Simulation summary

| Crystal | Symmetry | Case | Functional | ΔE_sub [eV] |
|---|---|---|---|---|
| HfSnS2Te2 | P-3m1 | Se substituting for S, 1 in 8 | r2SCAN+D3(BJ) | 0.2 |
| MoAl5 | #182 | Na replacing Al (Na_Al) (site 1 of 3), 1 out of 40 | r2SCAN | 2.2 |
| Sc7CBr12 | R3 | I substituting for Br (site 3 of 4), 1 in 24 | PBEsol | 0.7 |
| Ba2Pd4SbBi3 | #21 | Pb replacing Bi (Pb_Bi) (4-fold site), 1 out of 9 | SevenNet-l3i5 (machine-learned potential) | 0.1 |